DFT results

With PET-MAD-S 1.6+D3(BJ) (machine-learned potential), we obtain for a neutral Sb-on-Bi antisite (next to 3 Se and 3 Te) in Bi2Sb2Se3Te3 (Cm) (30-atom cell, from the pure elements) a formation energy of 0.33 eV.
With r²SCAN, we obtain for a neutral I vacancy (next to 3 Cd) in PbCdI4 (R-3m) (24-atom cell, from the pure elements) (remark: doubtful: it includes the strain energy of another functional's geometry) a formation energy of 3.03 eV.
With PBE, we obtain for a neutral missing As atom (v_As) in AsCaFe2P (I4mm) (25-atom supercell, referenced to the pure elements) (remark: doubtful) a formation energy of 3.25 eV.
Calculations on a neutral missing O atom (v_O) (next to 3 Mo) in MoO4W (P-6m2) (24-atom supercell, referenced to the pure elements) with PBE+D3(BJ) yield a formation energy of 4.49 eV.
With MACE-MPA-0+D3(BJ) (machine-learned potential), we obtain for a neutral missing Cl atom (v_Cl) in Cl3Sc (R-3) ((0001) biaxial strain ε = +1.5%, 32-atom cell, Cl-rich limit) a formation energy of 3.33 eV.
With rSCAN, we obtain for the neutral In self-interstitial (In_i) in CdIn4O8Zn (F-43m) (28-atom supercell, referenced to the pure elements) (remark: doubtful: it includes the strain energy of another functional's geometry) a formation energy of 4.29 eV.
Calculations on neutral antisite Sb on the As sublattice (Sb_As) (next to 4 In) in AlAsInSb (P3m1) (36-atom supercell, referenced to the pure elements) with r²SCAN yield a formation energy of 0.44 eV.
Calculations on a neutral missing Ga atom (v_Ga) in a sheet of GaS (sulfur-rich, 36 atoms/cell) with SevenNet-l3i5 (machine-learned potential) yield a formation energy of 1.51 eV.
Calculations on neutral antisite Al on the Zn sublattice (Al_Zn) in Al2O4Zn spinel (28-atom supercell, referenced to the pure elements) with LDA yield a formation energy of -0.24 eV.
Calculations on neutral antisite Ta on the B sublattice (Ta_B) (site 2 of 2) in B2NbO8Ta (I-4m2) (48-atom supercell, referenced to the pure elements) with PBE yield a formation energy of 6.10 eV.
Calculations on a neutral missing Mo atom (v_Mo) in AgC2KMo2 (P-6m2) (24-atom supercell, referenced to the pure elements) with PBE yield a formation energy of 2.20 eV.
With PBE+D3(BJ), we obtain for neutral antisite Pt on the Hf sublattice (Pt_Hf) in HfPtS2Se2 (Pm) (24-atom supercell, referenced to the pure elements) a formation energy of 3.38 eV.